Si_i near the SiO2/Si3N4 interface (6.6 Å into a-Si3N4 from interface 2, q = +4: 4 N neighbours, q = -2: 1 H + 2 N + 1 Si neighbours) was studied in HSE06 (remark: one site in one model; includes a wider rearrangement of the stack; the defect moves or rebonds away from this site; not converged with the cell's size; its depth differs with its charge; this method missed its lab check), where its defect level (0/-2) above EV of a-Si3N4 equals 3.31 eV, its E_CBM(a-Si3N4) − ε(0/-2) equals 1.14 eV, its defect level (0/-2) above EV of a-SiO2 equals 5.65 eV and its E_CBM(a-SiO2) − ε(0/-2) equals 1.83 eV.